crystal	space group	case	theory	result
Li2MnSiO4	Fmm2	+1% biaxial strain in the (100) plane, other dimensions held	DFT-PBEsol	maximum local spin moment 4.344 Bohr magnetons; energy relative to the unstrained structure 1.092 meV/atom; direction-averaged in-plane stress σip (positive for tension) 2.189 GPa
CoPdSi2	P2_1, #4	-	PBE+rVV10L	calculated energy band gap 0.00 eV